We ran r2SCAN on a neutral V$_{\mathrm{Ca}}$ center in orthorhombic CuCaO$_2$ (space group Cmcm) (32-atom cell) and found that its average DOS within approximately ±0.4 eV of the Fermi level is 0.173 states/eV per atom.

We ran r2SCAN on an O$_{\mathrm{N}}$ center in rhombohedral Ca$_2$N (space group R$\bar{3}$m) (1 in 16) and found that its average DOS within approximately ±0.4 eV of the Fermi level is 0.277 states/eV per atom.

We ran mBEEF on a Ga$_{\mathrm{B}}$ center in trigonal Pt$_6$YB$_2$ (space group P$\bar{3}$1m) (1 in 6) and found that its average DOS within approximately ±0.4 eV of the Fermi level is 0.307 states/eV per atom.

We ran PBEsol on the (001) face of orthorhombic RhTa (space group Pmma) (14.3 Å film) and found that its average DOS within approximately ±0.4 eV of the Fermi level is 0.925 states/eV per atom.

When TaTiCo6 (space group Cmmm) is calculated with r2SCAN (remark: doubtful), the average DOS within approximately ±0.4 eV of the Fermi level is 0.812 states/eV per atom, the spin polarisation in the vicinity of the Fermi level is -65.77 %, the largest local magnetic moment (spin contribution) is 1.490 μB and the mixing enthalpy with respect to I4/mmm TiCo$_3$ and I4/mmm TaCo$_3$ is 2.679 meV per atom.

When a Cd$_{\mathrm{Pd}}$ center in merenskyite (PdTe$_2$) (16.7% Cd) is calculated with revTPSS, the average DOS within approximately ±0.4 eV of the Fermi level is 0.478 states/eV per atom.

When a neutral vanadium interstitial in monoclinic V$_2$PtSe$_6$ (space group C2/m) (27-atom cell) is calculated with r2SCAN+D3(BJ), the average DOS within approximately ±0.4 eV of the Fermi level is 0.361 states/eV per atom, the spin polarisation in the vicinity of the Fermi level is 71.29 %, the M$_{tot}$ per cell is 11.09 μB and the largest local magnetic moment (spin contribution) is 1.929 μB.

We ran HISS on cubic IrMnHf$_2$ (space group Fm$\bar{3}$m) (remark: doubtful) and found that its average DOS within approximately ±0.4 eV of the Fermi level is 0.085 states/eV per atom.